Simulation summary

Within DD-PBE0 on HSE06 geometries, a pair made of a vacancy on the Al sublattice and a vacancy on the O sublattice (VAl–VO) in theta-Al$_2$O$_3$ (charge -2, spin 1/2, on the Al site with 4 O at a mean 1.77 Å and the O site with 3 Al at a mean 1.83 Å, about Cs symmetry, nucleus: Al with 6 O at 1.81 to 2.08 Å, part of the defect, 7.56 Å from the atom with the most spin) is found to have a quadrupole coupling eQVzz/h of ²⁷Al of -12.1 MHz and a net spin on the atom (in its Voronoi cell) of 0.000 electrons.

Within PBEsol on HSE06 geometries, Ru at the Al position (RuAl) in AlN (charge -2, spin 3/2, about C3v symmetry, nucleus: Al with 4 N at 1.87 to 1.91 Å, 5.26 Å from the atom with the most spin, mean of 6 alike) is found to have a quadrupole coupling eQVzz/h of ²⁷Al of 2.20 MHz and a net spin on the atom (in its Voronoi cell) of 0.002 electrons.